DFT results

Formula; Symmetry; Method; Remark; Result
Fe2Sn; P-3m1; GGA-PBEsol; -; K0 141 GPa
Cr4SiN3; P63/mmc; PET-OMat-S (machine-learned potential); not the ground state; formation enthalpy -0.40 eV atom⁻¹